Calculations on an In atom (neighbours O at 2.04, 2.05, 2.17, 2.35 and 2.52 Å; nearest metal Zn at 3.05 Å; 2.82 Å from the defect) at an O vacancy (charge +1; the missing O was bonded to 3 In and 1 Ga; nearest metals Ga at 2.2 Å, In at 2.3 Å, In at 2.4 Å, In at 2.8 Å and In at 3.0 Å) in InGaZnO4 in a low-density amorphous state at 5.53 g/cm³ with HSE06 on r2SCAN geometries (remark: a learned potential made the glass; this form is never the stable one in HSE06) yield a s contribution to the local spin moment in the PAW sphere of 0.004 electrons, an on-site p spin magnetisation within the PAW radius of 0.010 electrons and a spin-up minus spin-down d occupation in the atom's PAW sphere of 0.008 electrons.